According to HSE12, orthorhombic TaPtSi (Pnma, no. 62) ((001) biaxial strain, ε = +0.75%) has a calculated E_g of 0.00 eV.